{"compound": "Ni2InSn", "space_group": "Fm-3m", "system": "-2% biaxial strain in the (001) plane", "method": "DFT (PBE)", "mean atomic volume [Å3/atom]": 15.7}
{"compound": "NiAs-type molybdenum mononitride", "system": "+2.25% equibiaxial strain in (0001)", "method": "DFT (PBEsol)", "εzz (z normal to the (0001) plane) [%]": -1.260}